Simulation summary

compound, symmetry, case, method, remark, result
PuPt2Si2, P4/nmm, "(100)-oriented surface, 6.3 Å thick film", DFT-PBEsol, not the ground state, work function 4.16 eV
W2Al, -, "(11-20) film, thickness ≈ 13 Å, indexed as {110} in the underlying cubic cell", DFT-r2SCAN, -, density of states within about 0.2 eV of the Fermi level 0.600 states/eV per atom
BeZnTe2, Cm, "indium at the zinc position (InZn) (site 2 of 2), 1 in every 8 substituted", r2SCANh, -, calculated widest gap near the Fermi level 1.526 eV; calculated gap between filled and empty levels 0.398 eV; net spin moment of the cell 1 μB; largest spin moment on one atom 0.235 μB
BaMgPF, P4/nmm, "(101)-oriented surface, 7.8 Å thick film", HLE17, -, electron affinity 3.06 eV
ordered Cs0.2Rb0.8F, C2/m, "(010)-oriented surface, 4.0 Å thick film", DFT-PBEsol, -, electron affinity 0.86 eV
Nb3CoSb, P21/m, -, PET-OMat-S (machine-learned potential), -, shear modulus (Hill average) 55.09 GPa; Young's modulus (Hill average) 146.8 GPa; highest zone-centre vibration of the computed cell 344.5 cm⁻¹; Poisson's ratio (Hill average) 0.332; longitudinal speed of sound in a polycrystal 5.091 km/s; transverse speed of sound in a polycrystal 2.551 km/s
LaIrZn, Pnma, -, PET-OMAD-S (machine-learned potential), -, shear modulus (Hill average) 27.58 GPa; Young's modulus (Hill average) 75.84 GPa; Poisson's ratio (Hill average) 0.375; longitudinal speed of sound in a polycrystal 3.554 km/s; transverse speed of sound in a polycrystal 1.590 km/s; elastic Debye temperature 196.3 K
MgCu5, F-43m, "neutral magnesium-on-copper antisite defect (MgCu) (6-fold site), 48-atom cell, Cu-rich growth conditions", PET-MAD-S 1.6 (machine-learned potential), -, formation energy 0.46 eV
thallium(I) fluoride, -, "(010) film, about 9 Å thick, with potassium in place of the outermost thallium", DFT-HSE06, -, calculated smallest direct gap 4.623 eV
MgHg3Se4, P-43m, "I substituting for Se, 1 in 16", DFT-HSE06, -, calculated widest gap near the Fermi level 0.696 eV; calculated gap between filled and empty levels 0.000 eV
BaBePH, P3m1, -, DFT-HSE06, -, bulk modulus 62 GPa
AgBiF4, P4/mmm, "(101)-oriented surface, 13.0 Å thick film", DFT-HSE06, -, surface energy 0.24 J/m2